Computed values

- EuF3 [P63/mmc]: r²SCAN (remark: the magnetic order is undecided) magnetic moment 1.50 μB per atom
- PdTlPbBi [Cmc21], (100) slab: r2SCAN+rVV10 surface energy 0.38 J/m²
- 120 nm-grained copper with Σ5(310) coincidence site lattice boundaries and an addition of 0.11% zirconium: PBE activation and segregation energies in a Korhonen-type stress, solute and void model log10 of the lifetime in hours 6.39
- 4H polytype of SiC containing 10^19.55 Al dopant atoms/cm³ after growth at 1200 °C with anion share 0.9: VASP (PBEsol with hybrid band edges) log10 of the holes per cm³ 16.66, acceptor level 0.354 eV, log10 of the compensating charge per cm³ 17.65, supersaturation 0.526 eV